At the HSE06 ΔSCF on r2SCAN+rVV10 geometries level, a surface Hf atom (bonded to 5 F and 2 O; 1.7 Å below the adsorbate-free surface's top heavy atom) beside reacted XeF2 (split into Xe (with no bond to the surface) and 2 × F (on Hf)) on HfO$_2$ (amorphous, 6.7 surface F per nm²) (coverage 0.84 × 10¹⁴ cm⁻²) (remark: its lab check passed, but had no case like this; one small patch, and a learned potential made the glass; the surface is metastable, as it has a lower form; its calibration, in a metal, may not carry over; other products may be lower; less sure for a transition metal in a compound) shows a core-level Hf 4f7/2 binding energy (from the vacuum level of the adsorbate-free surface, calibrated to one measured line) of 24.12 eV.